We ran rev-vdW-DF2 on Ge2Sc2Se5 (space group P-3m1) and found that its formation energy is -1.04 eV/atom.
When CuRu2 (space group P4/mmm) is calculated with GGA-PBEsol (remark: doubtful: it includes the strain energy of another functional's geometry), the formation energy is 1.16 eV/atom.
When Co4Pd (space group I4/mmm) is calculated with GGA-PBEsol, the formation energy is 0.06 eV/atom.
When C7Si5 (space group C2) is calculated with GGA-PBE (remark: doubtful: it includes the strain energy of another functional's geometry), the formation energy is 0.31 eV/atom.
When ordered Sc0.5Al0.5N (space group Pna21) is calculated with r²SCAN, the formation energy is -1.74 eV/atom.
When VIn2CS (space group P-6m2) is calculated with GGA-PBE, the formation energy is 0.20 eV/atom.
When ordered Ga0.5Al0.5Sb (space group Cm) is calculated with MACE-MPA-0 (machine-learned potential), the formation energy is -0.17 eV/atom.
When InGaS2 (space group I222) is calculated with SevenNet-0 (machine-learned potential), the formation energy is -0.45 eV/atom.
When Ru4CoPtNi2 (space group P4/mmm) is calculated with GGA-PBE (remark: doubtful: it includes the strain energy of another functional's geometry), the formation energy is 0.16 eV/atom.
We ran GGA-PBE on AlGaIn2Sb4 (space group R3m) and found that its formation energy is -0.12 eV/atom.
We ran PET-OMat-S (machine-learned potential) on CdTl2GeTe4 (space group I-42m) and found that its formation energy is -0.29 eV/atom.
When ZrGeSiN4 (space group Pm) is calculated with PET-OMAD-S+D3(BJ) (machine-learned potential), the formation energy is -0.87 eV/atom.
When CuAl2Co5 (space group P3m1) is calculated with GGA-PBE (remark: doubtful: it includes the strain energy of another functional's geometry), the formation energy is -0.06 eV/atom.
When ordered W0.5Mo0.5O3 (space group P4mm) is calculated with GGA-PBEsol, the formation energy is -2.10 eV/atom.
We ran PBE+D3(BJ) on AlGaInP3 (space group P3m1) (remark: doubtful: it includes the strain energy of another functional's geometry) and found that its formation energy is -0.38 eV/atom.
We ran r2SCAN+rVV10 on ordered W0.75Mo0.25Te2 (space group Pm) (remark: doubtful: it includes the strain energy of another functional's geometry) and found that its formation energy is -0.14 eV/atom.
When ordered Sn0.5Si0.5O2 (space group C2221) is calculated with GGA-PBEsol, the formation energy is -2.12 eV/atom.
We ran r²SCAN on HgNa4P2 (space group R-3m) and found that its formation energy is -0.47 eV/atom.
When Li4AgF5 (space group I4/mmm) is calculated with optB88-vdW (remark: doubtful: it includes the strain energy of another functional's geometry), the formation energy is -2.63 eV/atom.
When Sn2Al2O7 (space group C2/m) is calculated with vdW-DF-C09 (remark: doubtful: it relaxed to a cell whose proportions differ from the given one's by over 8%), the formation energy is -2.03 eV/atom.
We ran GGA-PBEsol on AlGaO3 (space group R3m) and found that its formation energy is -2.45 eV/atom.
We ran revTPSS on Pd2BaAs2 (space group C2/m) (remark: doubtful: it includes the strain energy of another functional's geometry) and found that its formation energy is -0.73 eV/atom.
When Pb2HfTiO6 (space group P4mm) (started as Cm) is calculated with GGA-PBE, the formation energy is -2.46 eV/atom.
We ran DFT-LDA on NbTaO5 (space group Cm) (remark: doubtful: it includes the strain energy of another functional's geometry) and found that its formation energy is -3.09 eV/atom.